DFT results

calcium zinc germanide (Ca2Zn3Ge) (Fmmm) by r2SCAN meta-GGA → wavelength (dip in reflectance) 720 nm, reflectance (dip in reflectance) 58 %